{"formula": "amorphous mixed oxide of indium, gallium and zinc in the atomic proportions 3:1:1", "case": "Zn atom (bonded to 4 O; 3.48 Å from the defect) at an O vacancy holding one H (charge +1; as H on metal; the missing O was bonded to 1 In and 3 Zn; nearest metals In at 2.0 Å, Zn at 2.1 Å, Zn at 2.2 Å, Zn at 2.7 Å and Zn at 3.2 Å)", "xc": "DFT-r2SCAN", "remark": "such values missed their lab check; a learned potential made the glass", "C_Q (e²qQ/h) of ⁶⁷Zn [MHz]": 41.9, "asymmetry parameter of the nuclear quadrupole interaction": 0.30}